Calculated properties

1. TaMoAuPt in Pmmm, lattice fixed to that of TaMoRhPt: DFT (r2SCAN) (remark: without LO-TO splitting) highest Γ-point phonon frequency 222 1/cm
2. Y4BiP2Se in P2/m: DFT (r2SCAN) (remark: without LO-TO splitting) highest Γ-point phonon frequency 295 1/cm
3. rubidium carbodiimide in C2/m: DFT (r2SCAN) (remark: without LO-TO splitting) highest Γ-point phonon frequency 2000 1/cm
4. Mn3Al2Sn in P-3m1: hybrid DFT (HSE06) (remark: doubtful: it relaxed to a cell whose proportions differ from the given one's by over 8%; without LO-TO splitting) highest Γ-point phonon frequency 263 1/cm
5. SrMg2Cu2 in I4/mmm: MACE-MPA-0 (machine-learned potential) (remark: without LO-TO splitting) highest Γ-point phonon frequency 238 1/cm
6. HfPdCuIn in F-43m, +1.5% (110) biaxial strain: HSE03 (remark: without LO-TO splitting) highest Γ-point phonon frequency 160 1/cm
7. ordered Pt5Si0.5Ge0.5 in P-1: MACE-MPA-0 (machine-learned potential) (remark: without LO-TO splitting) highest Γ-point phonon frequency 361 1/cm
8. InAlPSb in R3m: DFT (PBEsol) (remark: without LO-TO splitting) highest Γ-point phonon frequency 338 1/cm
9. TiPtSSe3 in P3m1, lattice fixed to that of ZrPtSSe3: r2SCAN+D3(BJ) (remark: without LO-TO splitting) highest Γ-point phonon frequency 303 1/cm
10. cesium lead bromide in R-3c: DFT (r2SCAN) (remark: without LO-TO splitting) highest Γ-point phonon frequency 159 1/cm
11. NbTa2C2 in R-3m: PET-OMAD-S (machine-learned potential) (remark: without LO-TO splitting) highest Γ-point phonon frequency 630 1/cm
12. Sc2In2AlN5 in R3m: DFT (r2SCAN) (remark: without LO-TO splitting) highest Γ-point phonon frequency 679 1/cm